First-principles data

thermal ALD of Mo on Mo(110) from Mo(acac)3, then HCHO, doses: 10 Pa for 2 s then 100 Pa for 10 s, with 5 s purges, acac: acetylacetonate; a mean-field microkinetic model on rev-vdW-DF2 (worse than guessing on published processes) (remark: this model missed its lab check; the precursor already loosens a ligand as it lands; the model has no sink for the precursor's carbon, so any that stays limits growth; saturation is unsure, as dense layers rebuild the surface; no growth of Mo, with solid C favoured; that may be false, as this functional puts deposition too far uphill); net areal density of Mo atoms added per cycle at 100 °C 0.00 atoms/nm²; net areal density of Mo atoms added per cycle at 300 °C 0.00 atoms/nm²